Calculated properties

| crystal | symmetry | experimental value | method | G [GPa] | E [GPa] |
|---|---|---|---|---|---|
| NiZnSb | F-43m | - | r2SCAN | 43 | 114 |
| Na3Ta8N12 | C2/m | - | r2SCAN | 129 | 316 |
| Rh<sub>7</sub>CuGe<sub>8</sub> | Pm | - | r2SCAN | 73 | 191 |
| MnHf<sub>29</sub>N<sub>40</sub> | Cm | - | r2SCAN | 127 | 315 |
| Sr2Ga2O5 | P21/c | - | r2SCAN | 25 | 65 |
| Sr2CuO2Cl | R-3m | - | r2SCAN | 21 | 55 |
| NaSc7Ta4WC9F6 | Cm | - | r2SCAN | 56 | 140 |
| Y<sub>9</sub>Hf<sub>10</sub>N<sub>20</sub> | P-3m1 | - | r2SCAN | 127 | 316 |
| TiRe<sub>2</sub>O<sub>6</sub> | Pbcn | - | r²SCAN+U | 123 | 318 |
| bismuth oxide (Bi<sub>2</sub>O<sub>3</sub>) | Pa-3 | Bi2O3 (β (tetragonal)): Young's modulus 90 GPa (490 nm film on fused quartz, (021) oriented, nanoindentation) | r²SCAN+rVV10 | 17 | 45 |
| CaScHf<sub>3</sub>N<sub>5</sub> | P6<sub>3</sub>mc | - | r2SCAN | 150 | 366 |
| Sc4Ta2C5 | C2/m | - | r2SCAN | 135 | 323 |